Calculated properties

Formula & System & Functional & Remark & Mean energy of the majority-spin Ga s level in the conduction band (above the valence band edge) [eV] & Bottom of the majority-spin Ga s level in the conduction band (above the valence band edge) [eV] & Top of the majority-spin Ga s level in the conduction band (above the valence band edge) [eV] & Filling of the majority-spin Ga s level in the conduction band [%] & Share on Ga of the majority-spin Ga s level in the conduction band [%] \\
\hline
ZnSe (F-43m) with Ga replacing 1.56% of the Zn atoms (3.4×10²⁰ cm⁻³) & periodically repeated neutral dopants, lattice constants fixed at the undoped r2SCAN values, no SOC & TASK on r2SCAN geometries & not checked against measurements; its carriers are neither clearly free nor bound & 2.85 & 2.77 & 2.91 & 95 & 36 \\